monoclinic GeSi₂ (space group C2/m, No. 12), neutral silicon vacancy (V(Si)) (next to 2 Ge and 2 Si), biaxially strained by -3% in the (001) plane ({311} in cubic notation), cell of 36 atoms by PBEsol -> theoretical gap between filled and empty levels 0.000 eV
ordered W₀.₅Mo₀.₅S₂, neutral molybdenum vacancy (V(Mo)) in a sheet, supercell of 36 atoms by HSE06 -> theoretical gap between filled and empty levels 0.759 eV